Computed values

We ran EAM (force field) on the Zr-Pd-Ni-Al compound Zr2Pd3NiAl2 (No. 156) (remark: without LO-TO splitting) and found that its highest Γ-point phonon frequency is 275 1/cm.

When the Ru-Ni-Al compound Ru3NiAl6 (No. 38) is calculated with MACE-MPA-0 (machine-learned potential) (remark: without LO-TO splitting), the highest Γ-point phonon frequency is 370 1/cm.

When the Ti-Cu-Al compound TiCuAl2 (No. 166) is calculated with PET-OMAD-S (machine-learned potential) (remark: without LO-TO splitting), the highest Γ-point phonon frequency is 335 1/cm.

We ran GGA-PBEsol on the Y-Sc-Ga compound YScGa (No. 129) (remark: without LO-TO splitting) and found that its highest Γ-point phonon frequency is 244 1/cm.

When Ni2Zn2Ge (nickel zinc germanide) (No. 164) is calculated with GGA-PBEsol (remark: without LO-TO splitting), the highest Γ-point phonon frequency is 276 1/cm.